DFT results

Calculations on initially bare α-quartz SiO2(0001), closed by siloxane bridges, after adsorbing 4.9 HF per nm² (1.44 nm² cell) with r2SCAN+rVV10 (remark: a rebuilt layer, which a real surface needn't reach) yield a ⟨q<sub>Bader</sub>⟩ before modification, lifted surface O bonded to 1 added H of -1.67 e, an average Bader charge after modification on lifted surface O bonded to 1 added H of -1.47 e, a mean interatomic distance r(O–Si) in the unmodified structure for back bonds that remain intact when surface O binds 1 added H and is lifted of 1.613 Å and an average length of the intact O–Si back bonds after surface modification (lifted surface O bonded to 1 added H) of 1.604 Å. With r2SCAN+rVV10, we obtain for initially bare Cu(110), after adsorbing 2.8 N per nm² (0.72 nm² cell) an initial mean Bader charge of surface Cu later bonded to 1 added N of -0.01 e, a mean net atomic charge (Bader) after modification, surface Cu with 1 added N neighbors of 0.20 e, an initial mean bond distance to back-bonded Cu neighbours, intact bonds, for surface Cu that takes up 1 added N of 2.509 Å and a final mean length of surviving Cu–Cu back bonds at surface Cu coordinated by 1 added N of 2.551 Å. With r2SCAN+rVV10, we obtain for initially bare Al(111), after adsorbing 14.5 S per nm² (0.83 nm² cell) (remark: a rebuilt layer, which a real surface needn't reach) a ⟨q<sub>Bader</sub>⟩ before modification, lifted surface Al bonded to 4 added S of 0.01 e and an average Bader charge after modification on lifted surface Al bonded to 4 added S of 2.34 e. Calculations on a rearranged form of bare monoclinic HfO2(001), after replacing 5.7 O per nm² by S (1.05 nm² cell) with r2SCAN+rVV10 (remark: a rebuilt layer, which a real surface needn't reach) yield an initial mean Bader charge of surface Hf later bonded to 2 added S of 2.65 e, a mean net atomic charge (Bader) after modification, surface Hf with 2 added S neighbors of 2.52 e, a d<sub>bb</sub>(Hf–O), mean over intact back bonds, before modification, surface Hf bonded to 2 added S of 2.138 Å and a mean bond distance from surface Hf carrying 2 added S to its back-bonded O neighbors, intact bonds, after modification of 2.137 Å. With r2SCAN+rVV10, we obtain for initially bare bixbyite In2O3(111), after adsorbing 10.1 HCl per nm² (1.78 nm² cell) (remark: a rebuilt layer, which a real surface needn't reach) a ⟨q<sub>Bader</sub>⟩ before modification, lifted surface In bonded to 5 added Cl of 1.90 e, an average Bader charge after modification on lifted surface In bonded to 5 added Cl of 1.74 e, a mean interatomic distance r(In–O) in the unmodified structure for back bonds that remain intact when surface In binds 5 added Cl and is lifted of 2.087 Å and an average length of the intact In–O back bonds after surface modification (lifted surface In bonded to 5 added Cl) of 2.287 Å. With r2SCAN+rVV10, we obtain for an initially adsorbate-free β-Si<sub>3</sub>N<sub>4</sub>(0001) surface in a rearranged configuration, with N atoms replaced at an areal density of 4.0 nm⁻², each by 3 F (surface unit cell of 1.50 nm²) (remark: a rebuilt layer, which a real surface needn't reach) an initial mean Bader charge of surface Si later bonded to 1 added F of 3.13 e, a mean net atomic charge (Bader) after modification, surface Si with 1 added F neighbors of 3.26 e, a d<sub>bb</sub>(Si–N), mean over intact back bonds, before modification, surface Si bonded to 1 added F of 1.747 Å and a mean bond distance from surface Si carrying 1 added F to its back-bonded N neighbors, intact bonds, after modification of 1.717 Å. Calculations on Si(100)-(2×1), with one H on each dimer atom, after adsorbing 0.8 HF per nm² (1.18 nm² cell) with r2SCAN+rVV10 (remark: a rebuilt layer, which a real surface needn't reach) yield an initial mean Bader charge of surface Si later bonded to 1 added F of 0.68 e, a mean net atomic charge (Bader) after modification, surface Si with 1 added F neighbors of 1.46 e, an initial mean bond distance to back-bonded Si neighbours, intact bonds, for surface Si that takes up 1 added F of 2.356 Å and a final mean length of surviving Si–Si back bonds at surface Si coordinated by 1 added F of 2.349 Å. Calculations on AlN(10-10), with one NH2 on each top Al and one H on each top N, after replacing 1.1 NH2 per nm² by F (0.93 nm² cell) with r2SCAN+rVV10 yield an initial mean Bader charge of surface Al later bonded to 1 added F of 2.51 e, a mean net atomic charge (Bader) after modification, surface Al with 1 added F neighbors of 2.53 e, a d<sub>bb</sub>(Al–N), mean over intact back bonds, before modification, surface Al bonded to 1 added F of 1.898 Å and a mean bond distance from surface Al carrying 1 added F to its back-bonded N neighbors, intact bonds, after modification of 1.876 Å. Calculations on initially bare a-InGaZnO<sub>4</sub> after replacement of 1.7 O/nm² with Cl (2 Cl per O replaced) (surface unit cell of 1.16 nm²) with r2SCAN+rVV10 (remark: one patch of a glass that a learned potential made) yield an initial mean Bader charge of surface Zn later bonded to 1 added Cl of 1.29 e, a mean net atomic charge (Bader) after modification, surface Zn with 1 added Cl neighbors of 1.29 e, a d<sub>bb</sub>(Zn–O), mean over intact back bonds, before modification, surface Zn bonded to 1 added Cl of 1.950 Å and a mean bond distance from surface Zn carrying 1 added Cl to its back-bonded O neighbors, intact bonds, after modification of 1.947 Å. Calculations on HF/GaN(10-10) (6.1 molecules nm⁻² adsorbed on the clean surface) (surface unit cell of 0.99 nm²) with r2SCAN+rVV10 yield an initial mean Bader charge of surface Ga later bonded to 1 added F of 1.55 e, a mean net atomic charge (Bader) after modification, surface Ga with 1 added F neighbors of 1.80 e, a d<sub>bb</sub>(Ga–N), mean over intact back bonds, before modification, surface Ga bonded to 1 added F of 1.867 Å and a mean bond distance from surface Ga carrying 1 added F to its back-bonded N neighbors, intact bonds, after modification of 1.938 Å. With r2SCAN+rVV10, we obtain for InP (110) surface, bare before adsorption, with 2.7 × 10¹⁴ Cl atoms/cm² adsorbed (surface unit cell of 1.47 nm²) (remark: a rebuilt layer, which a real surface needn't reach) an initial mean Bader charge of surface In later bonded to 1 added Cl of 0.89 e, a mean net atomic charge (Bader) after modification, surface In with 1 added Cl neighbors of 1.04 e, a d<sub>bb</sub>(In–P), mean over intact back bonds, before modification, surface In bonded to 1 added Cl of 2.529 Å and a mean bond distance from surface In carrying 1 added Cl to its back-bonded P neighbors, intact bonds, after modification of 2.548 Å. With r2SCAN+rVV10, we obtain for hydroxylated anatase TiO<sub>2</sub>(001), with 4.7 terminal OH per nm², after replacing 0.8 OH per nm² by Cl (surface unit cell of 1.28 nm²) (remark: a rebuilt layer, which a real surface needn't reach) an initial mean Bader charge of surface Ti later bonded to 1 added Cl of 2.31 e, a mean net atomic charge (Bader) after modification, surface Ti with 1 added Cl neighbors of 2.27 e, a d<sub>bb</sub>(Ti–O), mean over intact back bonds, before modification, surface Ti bonded to 1 added Cl of 1.997 Å and a mean bond distance from surface Ti carrying 1 added Cl to its back-bonded O neighbors, intact bonds, after modification of 1.956 Å. With r2SCAN+rVV10, we obtain for the hydroxylated (0001) surface of α-Al<sub>2</sub>O<sub>3</sub>, carrying 15.3 bridging OH per nm², with 4.4 HF per nm² adsorbed (surface unit cell of 1.37 nm²) (remark: a rebuilt layer, which a real surface needn't reach) a ⟨q<sub>Bader</sub>⟩ before modification, lifted surface O bonded to 1 added H of -1.47 e and an average Bader charge after modification on lifted surface O bonded to 1 added H of -1.23 e. Calculations on an initially adsorbate-free β-Ga<sub>2</sub>O<sub>3</sub>(010) surface in a rearranged configuration, with O atoms replaced at an areal density of 7.3 nm⁻², each by 2 Cl (surface unit cell of 1.37 nm²) with r2SCAN+rVV10 (remark: a rebuilt layer, which a real surface needn't reach) yield a ⟨q<sub>Bader</sub>⟩ before modification, lifted surface Ga bonded to 4 added Cl of 1.92 e and an average Bader charge after modification on lifted surface Ga bonded to 4 added Cl of 1.65 e. Calculations on initially bare cubic TaN(100) after substitution of 7.8 N per nm², each by 3 F (surface unit cell of 0.77 nm²) with r2SCAN+rVV10 (remark: a rebuilt layer, which a real surface needn't reach; r2SCAN+rVV10's magnetism here may be an artefact; the slab may be too thin; the starting surface has a lower form) yield a ⟨q<sub>Bader</sub>⟩ before modification, lifted surface Ta bonded to 2 added F of 1.65 e, an average Bader charge after modification on lifted surface Ta bonded to 2 added F of 1.59 e, a mean interatomic distance r(Ta–N) in the unmodified structure for back bonds that remain intact when surface Ta binds 2 added F and is lifted of 2.253 Å and an average length of the intact Ta–N back bonds after surface modification (lifted surface Ta bonded to 2 added F) of 2.184 Å. With r2SCAN+rVV10, we obtain for initially bare TiN(100), after adsorbing 1.4 H per nm² (0.71 nm² cell) an initial mean Bader charge of surface Ti later bonded to 1 added H of 1.84 e, a mean net atomic charge (Bader) after modification, surface Ti with 1 added H neighbors of 1.92 e, a d<sub>bb</sub>(Ti–N), mean over intact back bonds, before modification, surface Ti bonded to 1 added H of 2.092 Å and a mean bond distance from surface Ti carrying 1 added H to its back-bonded N neighbors, intact bonds, after modification of 2.145 Å. Calculations on initially bare wurtzite ZnO(10-10), after replacing 0.7 O per nm² by 2 F each (1.34 nm² cell) with r2SCAN+rVV10 yield an initial mean Bader charge of surface Zn later bonded to 1 added F of 1.27 e, a mean net atomic charge (Bader) after modification, surface Zn with 1 added F neighbors of 1.32 e, a d<sub>bb</sub>(Zn–O), mean over intact back bonds, before modification, surface Zn bonded to 1 added F of 1.946 Å and a mean bond distance from surface Zn carrying 1 added F to its back-bonded O neighbors, intact bonds, after modification of 1.938 Å. With r2SCAN+rVV10, we obtain for RuAl (110) surface, bare before adsorption, with 8.0 × 10¹⁴ Br atoms/cm² adsorbed (surface unit cell of 1.00 nm²) (remark: r2SCAN+rVV10's magnetism here may be an artefact) an initial mean Bader charge of surface Ru later bonded to 2 added Br of -1.83 e, a mean net atomic charge (Bader) after modification, surface Ru with 2 added Br neighbors of -1.36 e, a d<sub>bb</sub>(Ru–Al), mean over intact back bonds, before modification, surface Ru bonded to 2 added Br of 2.577 Å and a mean bond distance from surface Ru carrying 2 added Br to its back-bonded Al neighbors, intact bonds, after modification of 2.612 Å. Calculations on initially bare bixbyite Y2O3(111), after adsorbing 4.6 HF per nm² (1.94 nm² cell) with r2SCAN+rVV10 (remark: a rebuilt layer, which a real surface needn't reach) yield an initial mean Bader charge of surface Y later bonded to 1 added F of 2.20 e, a mean net atomic charge (Bader) after modification, surface Y with 1 added F neighbors of 2.25 e, a d<sub>bb</sub>(Y–O), mean over intact back bonds, before modification, surface Y bonded to 1 added F of 2.276 Å and a mean bond distance from surface Y carrying 1 added F to its back-bonded O neighbors, intact bonds, after modification of 2.341 Å. Calculations on HCl-dosed m-ZrO<sub>2</sub>(-111), initially clean, at an uptake of 0.8 HCl nm⁻² (surface unit cell of 1.33 nm²) with r2SCAN+rVV10 yield an initial mean Bader charge of surface O later bonded to 1 added H of -1.22 e, a mean net atomic charge (Bader) after modification, surface O with 1 added H neighbors of -1.29 e, a d<sub>bb</sub>(O–Zr), mean over intact back bonds, before modification, surface O bonded to 1 added H of 1.979 Å and a mean bond distance from surface O carrying 1 added H to its back-bonded Zr neighbors, intact bonds, after modification of 2.179 Å. Calculations on initially bare Ge(100), with buckled dimers (p(2×2)), after adsorbing 12.5 H per nm² (1.28 nm² cell) with r2SCAN+rVV10 (remark: a rebuilt layer, which a real surface needn't reach) yield an initial mean Bader charge of surface Ge later bonded to 1 added H of 0.01 e, a mean net atomic charge (Bader) after modification, surface Ge with 1 added H neighbors of 0.30 e, an initial mean bond distance to back-bonded Ge neighbours, intact bonds, for surface Ge that takes up 1 added H of 2.483 Å and a final mean length of surviving Ge–Ge back bonds at surface Ge coordinated by 1 added H of 2.446 Å. Calculations on initially bare MgO(100), after replacing 0.7 O per nm² by 2 Br each (1.41 nm² cell) with r2SCAN+rVV10 yield an initial mean Bader charge of surface Mg later bonded to 1 added Br of 1.74 e, a mean net atomic charge (Bader) after modification, surface Mg with 1 added Br neighbors of 1.74 e, a d<sub>bb</sub>(Mg–O), mean over intact back bonds, before modification, surface Mg bonded to 1 added Br of 2.094 Å and a mean bond distance from surface Mg carrying 1 added Br to its back-bonded O neighbors, intact bonds, after modification of 2.093 Å. Calculations on hydroxylated rutile SnO2(110), with 4.7 terminal OH and 4.7 bridging OH per nm², after replacing 7.0 OH per nm² by F (1.29 nm² cell) with r2SCAN+rVV10 (remark: sensitive to the slab's thickness) yield an initial mean Bader charge of surface Sn later bonded to 1 added F of 2.61 e, a mean net atomic charge (Bader) after modification, surface Sn with 1 added F neighbors of 2.65 e, a d<sub>bb</sub>(Sn–O), mean over intact back bonds, before modification, surface Sn bonded to 1 added F of 2.069 Å and a mean bond distance from surface Sn carrying 1 added F to its back-bonded O neighbors, intact bonds, after modification of 2.065 Å. With r2SCAN+rVV10, we obtain for 4H-SiC(0001), with one H on each top Si atom, after adsorbing 2.0 HCl per nm² (surface unit cell of 0.98 nm²) (remark: a rebuilt layer, which a real surface needn't reach; on the hexagonally stacked one of this polytype's two terraces) an initial mean Bader charge of surface Si later bonded to 1 added Cl of 2.87 e, a mean net atomic charge (Bader) after modification, surface Si with 1 added Cl neighbors of 2.94 e, a d<sub>bb</sub>(Si–C), mean over intact back bonds, before modification, surface Si bonded to 1 added Cl of 1.879 Å and a mean bond distance from surface Si carrying 1 added Cl to its back-bonded C neighbors, intact bonds, after modification of 1.858 Å. Calculations on bare Ni(110) following hydrogen adsorption, 2.9 × 10¹⁴ cm⁻² H added (surface unit cell of 0.68 nm²) with r2SCAN+rVV10 (remark: its electronic state is in doubt) yield an initial mean Bader charge of surface Ni later bonded to 1 added H of -0.01 e, a mean net atomic charge (Bader) after modification, surface Ni with 1 added H neighbors of 0.08 e, an initial mean bond distance to back-bonded Ni neighbours, intact bonds, for surface Ni that takes up 1 added H of 2.430 Å and a final mean length of surviving Ni–Ni back bonds at surface Ni coordinated by 1 added H of 2.436 Å.